Calculated properties

Zn2SnO4 (P4122) with F on 3.12% of the O sites (1.5×10²¹ cm⁻³), periodic array of neutral dopants, site beside 3 Zn and 1 Sn, at the undoped r2SCAN lattice, site symmetry 1, no spin-orbit coupling
functional: HSE06 on r2SCAN geometries
remark: this method missed its lab check; another form is close in energy, and other methods may prefer it
EF − EV: 4.421 eV
increase in the optical absorption threshold energy: 1.194 eV
optical effective mass of electrons m*_opt: 0.448 m_e
Drude plasma frequency: 2.18 eV